Calculated properties

DFT-r2SCAN gives Sr2Au4Sn3Ge (space group P-4m2) a N(E_F) with SOC of 0.37 per eV per atom.